crystal, system, functional, result
gaseous Rh2(C8H10F3N2)4 (C8H10F3N2 has SMILES CC(C)(C)c1cc(C(F)(F)F)[n-]n1), "from the crystal with space group I41/a, 2 formula units per primitive cell, an ordered model of a disordered crystal", r2SCAN on an unrelaxed geometry taken from a crystal, energy of the S = 1 state relative to the S = 0 state 131 kJ/mol; energy of the S = 2 state relative to the S = 0 state 336 kJ/mol; energy of the S = 3 state relative to the S = 0 state 585 kJ/mol
"H/O/TiN(111) with a full O layer on the next-layer N sites and an H:O ratio of 1:3, H sitting on O", "reaction O-H* + HfCp2Me2 → O-Hf(C5H5)Me2* + CpH (HfCp2Me2 = bis(cyclopentadienyl)dimethylhafnium), cell footprint 0.93 nm²", r2SCAN+rVV10, bond distance of the new Hf-O bond in the final state 2.22 Å